Simulation summary

At the PBEsol level, W$_3$CrV$_8$ in C2/m, #12 shows a mean bond length at the Cr site for 14-fold coordination of 2.781 angstrom and a mean bond length at the W site for 14-fold coordination of 2.789 angstrom.